First-principles data

r2SCAN meta-GGA run on cubic Ta2 Ti1 W1 [Fm3̄m] finished: crystal density = 14.43 g/cm3, average nearest-neighbour interatomic distance = 2.810 Å, unit-cell edge length a = 6.488 Å, mean bond length between the Ti site and its 8 nearest neighbours = 2.810 Å
r2SCAN meta-GGA run on NiAl7 [Fm-3m] finished: crystal density = 3.463 g/cm3, average nearest-neighbour interatomic distance = 2.758 Å, unit-cell edge length a = 7.802 Å, mean bond length between the Ni site and its 12 nearest neighbours = 2.758 Å
r2SCAN+rVV10 run on triclinic S1 Se3 Ti2 [P1̄] finished: crystal density = 4.574 g/cm3, average nearest-neighbour interatomic distance = 2.458 Å, unit-cell edge length a = 6.566 Å, b lattice parameter = 7.003 Å, lattice constant c = 7.004 Å, mean bond length between the Ti site and its 6 nearest neighbours = 2.517 Å
r2SCAN meta-GGA run on Nb2N [R-3m] finished: crystal density = 8.134 g/cm3, average nearest-neighbour interatomic distance = 2.178 Å, unit-cell edge length a = 3.051 Å, lattice constant c = 15.18 Å, mean bond length between the Nb site and its 3 nearest neighbours = 2.178 Å [experiment: Nb2N (hexagonal close-packed, P63/mmc): density 8.08 g/cm³ (pycnometry)]